- intermetallic Pd2InPb3 (Fmm2): DFT (r2SCAN) bulk modulus 75 GPa
- lithium barium silver phosphide LiBa2AgP2 (P-6m2): SevenNet-0+D3(BJ) (machine-learned potential) bulk modulus 54 GPa
- iron cobalt silicide Fe2Co5Si (Pbam): PET-OMat-S (machine-learned potential) bulk modulus 186 GPa
- Al2NP (R3m): DFT-PBEsol bulk modulus 114 GPa
- intermetallic Nb2Mo2WAl (Cm): PET-OMat-S (machine-learned potential) bulk modulus 194 GPa
- Mg3ZnC4N8 (R-3m): PET-OMat-S (machine-learned potential) bulk modulus 92 GPa
- potassium silver hafnium sulfide KAgHfS3 (Cmcm): PET-OMat-S (machine-learned potential) bulk modulus 32 GPa
- Nb2CuSi2 (Immm): DFT-PBEsol bulk modulus 199 GPa
- RuCo5Cu2 (Immm): SevenNet-l3i5 (machine-learned potential) bulk modulus 230 GPa
- Pd4Cd3Ag2 (Immm): MACE-MPA-0 (machine-learned potential) bulk modulus 99 GPa
- vanadium gallium oxide VGaO3 (Cmcm): DFT-PBEsol (remark: not the ground state) bulk modulus 206 GPa
- SrY2Ni4Ga2 (C2/m): MACE-MPA-0 (machine-learned potential) bulk modulus 76 GPa
- intermetallic Ag5Cu3 (Pmm2): EAM (force field) bulk modulus 114 GPa
- PdPt3Cu2Al2 (Fmm2): DFT (r2SCAN) bulk modulus 205 GPa
- InAl2NP2 (Imm2): DFT-PBEsol bulk modulus 100 GPa
- intermetallic Pd2CdIn5 (Amm2): PET-OMat-S (machine-learned potential) bulk modulus 57 GPa